We ran DD-PBE0 on amorphous indium gallium zinc oxide (In:Ga:Zn = 3:2:1 in atomic ratio) with interstitial oxygen (per-site values, averaged) (remark: a learned potential made the glass; not checked against measurements, and a related check on crystals missed) and found that its (0/-2) CTL below the CBM is 1.17 eV and its (0/-2) CTL above the VBM is 2.10 eV.
We ran r2SCAN + Landauer transport on the Σ67 (972)[-111] symmetric tilt grain boundary in bcc W (remark: this method missed its lab check; may not be converged) and found that its RA product is 1.32 fΩ m², its ⟨R⟩, average electron reflection probability is 52.1 % and its Landauer conductance divided by cross-sectional area is 0.3934 ×10¹⁵ S/m².
When the fluorine-hydrogen pair (F_{O}–H_{i}) in baddeleyite-type hafnia (charge +1, spin 1/2, on the O site with 3 Hf at a mean 2.08 Å, about C1 symmetry, nucleus: Hf with 7 O at 2.10 to 2.23 Å and 1 H at 2.34 Å, with the most spin) is calculated with DD-PBE0 on HSE06 geometries (remark: this charge is never the stable one), the local spin population from Voronoi analysis is 0.295 electrons.
We ran r2SCAN on r2SCAN+rVV10 geometries on a surface Si atom (bonded to 2 Si and 4 Ti, and to C of the adsorbate; 0.1 Å above the adsorbate-free surface's top heavy atom; one of 2 alike) beside intact adsorbed hexafluorobutadiene on bare (001) surface of C54-TiSi2 (0.64 nm⁻² coverage) (remark: the thin slab distorts; the surface is metastable, as it has a lower form; at best metastable, as a reacted form is lower) and found that its Si Bader charge (ground state) is 0.07 e, its Bader charge on Si in the core-hole state, including the charge of the hole is -0.55 e and its initial-state Si 2p3/2 CLS range over like atoms (max − min) is 0.06 eV.
When the gas-phase dissociative ionization e⁻ + SiMe2(OMe)2 → SiMe(OMe)2⁺ + CH3 + 2 e⁻ is calculated with ωB97M-V//ωB97X-D3(BJ) (remark: not checked against measurements), the thermochemical threshold at 0 K is 9.96 eV.
When the abstraction reaction HfF4 + SiH3 → HfF3 + SiH3F in the gas phase is calculated with r2SCAN-D4//ωB97X-D3(BJ) (remark: the same calculation in ωB97M-V missed its lab check on activation energies; the saddle lies below the separated products; strong spin-orbit coupling is left out), the activation enthalpy at 298 K relative to the separated reactants on the doublet surface is 31.6 kJ mol⁻¹.
When the phosphorus-vacancy pair (P_{N}–V_{N}) in wurtzite gallium(III) nitride in P6_3mc (charge 0, spin 1/2, about Cs symmetry, nucleus: P with 4 Ga at 2.21 to 2.26 Å, part of the defect, 3.57 Å from the atom with the most spin) is calculated with DD-PBE0 on HSE06 geometries, the local spin population from Voronoi analysis is -0.004 electrons.
When one Rh atom on a free-standing h-BN sheet, one layer thick, with a 21.8° grain boundary built from 5-7 dislocation cores with N-N bonds is calculated with r2SCAN+rVV10 (remark: this method missed its lab check; the highest hop lies on one face, not in the crossing), the transition-state energy for penetration relative to the free atom is 0.08 eV, the E_TS for penetration vs. bulk Rh is 5.87 eV and the ΔE_TS for passing through the sheet (ref. adatom on pristine sheet) is 1.08 eV.
When CoCp(CO)2 adsorbed on bare Mo(110) (molecular adsorption, coverage 0.89 nm⁻²) is calculated with rev-vdW-DF2 (remark: the same calculation in r2SCAN+rVV10 missed its lab check), the adsorption energy (negative if bound) is -4.12 eV.
When Mo_6 on the α-cristobalite SiO2(101) surface, surface F concentration 4.9 nm⁻² (lowest-energy non-flat-lying structure) is calculated with r2SCAN+rVV10, the shortest Mo-Mo distance in the cluster is 2.22 Å, the minimum distance to surface F atoms is 2.23 Å, the cluster charge by Bader (QTAIM) partitioning is 1.05 e, the m_s of the cluster (Hirshfeld, net) is 0.0 μB and the E_adh (vs. isolated cluster at its as-adsorbed geometry, positive if bound) is 2.67 eV.
We ran r2SCAN+rVV10 on TiO2 in the rutile structure with V on 1 of the Ti sites and N on 1 of the O sites in 8 formula units (stress-free Cm structure, most stable atomic arrangement found, ideal rutile cell setting (a ≤ b)) (remark: not checked against measurements; the cell is polar, so this may be a frozen ferroelectric's response; undoped rutile TiO2 comes out much too soft; includes local shifts around the defects) and found that its P_ion (formal charges) is 17.8 μC/cm².
When gaseous CoCl2(AsH3) (name: (arsine)dichlorocobalt) is calculated with B2GP-PLYP-D3(BJ)//ωB97X-D3(BJ) (remark: not checked against measurements; a ground state's spin is unsure), the adiabatic ionization energy (AIE) is 9.20 eV.
We ran RPBE//rev-vdW-DF2 on ZnF2 adsorbed on the Rh (111) facet (remark: the same calculation in rev-vdW-DF2 missed its lab check on binding energies; some starts fell apart, so it may be short-lived) and found that its harmonic-oscillator adsorption free energy at 10 Pa, 200 °C is 0.38 eV, its harmonic-oscillator adsorption free energy at 10 Pa, 300 °C is 0.59 eV and its harmonic-oscillator adsorption free energy at 10 Pa, 400 °C is 0.80 eV.
We ran HSE06-D3(BJ)//r2SCAN+rVV10 on the reaction Al* + SiF4(g) → [1 Si in Al's place, with 1 F adsorbed]* + AlF3(g) at a top Al atom (originally bonded to 3 O) on bare (0001) face of alpha-phase Al2O3 (cell area 1.37 nm²) (remark: not checked against measurements) and found that its reaction energy for the conversion step is -0.77 eV.
When C15 HfNi2 in Fd-3m (r2SCAN structure) is calculated with LAK + Boltzmann transport with a constant mean free path (remark: not checked against measurements), the three-axis-averaged transverse orbital Δρ/ρ(0) at Bℓ = 100 T nm (ℓ the mean free path) is 1.5 %, the three-axis-averaged transverse orbital Δρ/ρ(0) at Bℓ = 1000 T nm (ℓ the mean free path) is 62 %, the orbital contribution to the longitudinal magnetoresistance at Bλ = 100 T nm, averaged over x, y and z is 0.37 % and the orbital contribution to the longitudinal magnetoresistance at Bλ = 1000 T nm, averaged over x, y and z is 7.3 %.
When an In atom (neighbours O at 2.04, 2.08, 2.10 and 2.34 Å; H at 1.88 Å; nearest metal Ga at 3.14 Å; 1.88 Å from the defect) at an O vacancy holding two H (charge +2; as one H on metal and a hydroxyl; the missing O was bonded to 4 In; nearest metals In at 2.0 Å, In at 2.3 Å, In at 2.4 Å, In at 2.7 Å and In at 3.6 Å) in a-InGaZnO (In:Ga:Zn = 2:1:1) is calculated with HSE06 on r2SCAN geometries (remark: such values missed their lab check, which had only other elements; a learned potential made the glass), the ¹¹⁵In nuclear quadrupole coupling constant (C_Q) is -152 MHz and the electric-field-gradient (EFG) asymmetry η is 0.56.